When a Pbcn HfO2 (100) slab in vacuum (6 cation layers) (Miller indices referred to a 4.9 × 5.7 × 5.2 Å cell, under -1.5% biaxial strain, clean surfaces) is calculated with r²SCAN+rVV10 (remark: not checked against measurements), the d_1,2 (cation layers numbered from the surface, mean of both surfaces) is 2.454 angstrom, the d_2,3 (cation layers numbered from the surface, mean of both surfaces) is 2.502 angstrom and the d_3,4 (cation layers numbered from the surface, mean of both surfaces) is 2.480 angstrom.

We ran r²SCAN+rVV10 on a vacuum-separated Hf0.5Zr0.5O2 (001) slab containing 6 cation planes and constructed from the tetragonal structure (space group P42/nmc) (indexed with a = 3.6 Å, b = 3.6 Å, c = 5.2 Å, alternating Hf/Zr layers, coverage of 3 H2O per 26 Å² surface cell on each side) (remark: not checked against measurements; the film left that phase as it relaxed, and what it became depends on the search) and found that its d_1,2 (cation layers numbered from the surface, mean of both surfaces) is 2.628 angstrom, its d_2,3 (cation layers numbered from the surface, mean of both surfaces) is 2.621 angstrom and its d_3,4 (cation layers numbered from the surface, mean of both surfaces) is 2.606 angstrom.

When a vacuum-separated ZrO2 (100) slab containing 8 cation planes and constructed from the tetragonal structure (space group P42/nmc) (hkl in the 3.6 × 3.6 × 5.2 Å cell setting, 3 H2O/37 Å² adsorbed on each face) is calculated with r²SCAN+rVV10 (remark: not checked against measurements), the d_1,2 (cation layers numbered from the surface, mean of both surfaces) is 1.518 angstrom, the d_2,3 (cation layers numbered from the surface, mean of both surfaces) is 2.001 angstrom, the d_3,4 (cation layers numbered from the surface, mean of both surfaces) is 1.684 angstrom and the d_4,5 (cation layers numbered from the surface, mean of both surfaces) is 1.899 angstrom.